Computed values

When AlB5N3P3 [No. 38] (at 6 GPa) is calculated with PBE+D3(BJ), the calculated bandgap is 0.00 eV. We ran PBEsol on intermetallic TiRuNiIr [No. 99] (on the lattice of TiRuNiAl) and found that its electronic DOS in a window of about ±0.2 eV centered on the Fermi energy is 0.852 states/eV per atom and its ⟨vF⟩ is 2.622 10⁵ m/s.